Calculated properties

Formula, Space group, System, Theory, Remark, Result
orthorhombic NaNiMnO4, "Imma, #74", -, r²SCAN, -, total magnetic moment per atom 0.57 Bohr magnetons per atom
beta-NiZn, "Pm-3m, #221", -, optB86b-vdW, -, DOS within ~0.2 eV of EF 0.588 states/eV per atom; avg. Fermi velocity vF 4.821 10⁵ m/s
trigonal Cu2InGaO4, "P-3m1, #164", -, SCAN, -, me* 0.47 m_e
tetragonal InGa2AlAs4, "P-4m2, #115", "ε_[100] = -1.2%, uniaxial", PET-OMAD-S+D3(BJ) (machine-learned potential), without LO-TO splitting, highest optical phonon frequency at Γ 376 cm⁻¹
monoclinic ZrNb3C2N2, "Pm, #6", -, GGA-PBEsol, -, heat of formation -0.82 eV per atom
orthorhombic ScInAlN3, "Imm2, #44", "ε_[001] = -0.5%, uniaxial", GGA-PBEsol, -, longest Sc bond length in the first coordination shell 2.281 angstrom; mean lateral strain ε_lat 0.119 %
Li9Si4, P63/mmc, -, r²SCAN, -, DOS within ~0.4 eV of EF 0.199 states/eV per atom
cubic ordered Ga0.25Al0.75N, "P-43m, #215", under +3.6% shear between [001] and [110], GGA-PBEsol, -, hole effective mass (harmonic mean over directions) 0.666 m_e; ΔE vs. the undeformed cell 7.419 meV/atom; shearing stress 6.174 GPa
HfNbC2, Fmmm, -, RPBE, -, DOS within ~0.4 eV of EF 0.287 states/eV per atom
Pb4SnSe5, I4/mmm, -, GGA-PBEsol, -, average volume per atom 28.0 Å³/atom
monoclinic Hf6CN3, "Pm, #6", +0.75% equibiaxial strain in (100), r²SCAN, -, average volume per atom 14.1 Å³/atom
La2Ru6SiGe3, P-6m2, -, GGA-PBE, -, average volume per atom 17.7 Å³/atom
orthorhombic Fe2Co3Pt3, "Pmmm, #47", -, MACE-MPA-0 (machine-learned potential), -, shear modulus (VRH average) 96.35 GPa; isotropic Young's modulus in the Voigt–Reuss–Hill (VRH) scheme 250.7 GPa
trigonal HfSnS4, "P-3m1, #164", -, PBE+D3(BJ), -, bulk modulus K 37 GPa
In3Sr, P63/mmc, -, r²SCAN, doubtful: it includes the strain energy of another functional's geometry, heat of formation -0.42 eV per atom
LuZrPtAu3, Cm, -, GGA-PBE, -, electronic DOS g(EF) 0.365 states/eV per atom
rhombohedral ordered In0.5Al1.5O3, "R3, #146", -, GGA-PBE, doubtful: it includes the strain energy of another functional's geometry, heat of formation -2.55 eV per atom
cubic Cs2LiLaF6, "Fm-3m, #225", -, BLYP, -, softest optical mode frequency at q = 0 (negative if unstable) 53.00 cm⁻¹
LiAgPbN2, P-4m2, -, r²SCAN, -, average volume per atom 15.2 Å³/atom
monoclinic WGe2SiO8, "C2/m, #12", -, DFT-LDA, -, calculated density 7.240 g cm⁻³; average nearest-neighbor distance ⟨dNN⟩ 1.835 angstrom; lattice parameter a 8.677 angstrom; cell length b 5.875 angstrom; c 4.367 angstrom; β (conventional cell) 90.76 degrees
hexagonal Ta3SnS6, "P63/mcm, #193", -, GGA-PBE, -, lattice parameter a 5.806 angstrom; c 14.71 angstrom; calculated density 6.603 g cm⁻³; average nearest-neighbor distance ⟨dNN⟩ 2.523 angstrom
zinc-blende Si0.5Ge0.5, "F-43m, #216", -1.5% equibiaxial strain in (001), GGA-PBE, -, ΔE vs. the undeformed cell 4.628 meV/atom; mean in-plane stress (negative in compression) -2.292 GPa
orthorhombic CoFe2, "Fmmm, #69", "(001) in-plane biaxial strain of -3%, no out-of-plane cell relaxation", GGA-PBEsol, -, total magnetic moment per atom 2.22 Bohr magnetons per atom
orthorhombic ordered Ga0.5Al0.5As, "Pmc21, #26", -, DFT-LDA, -, me* 0.07 m_e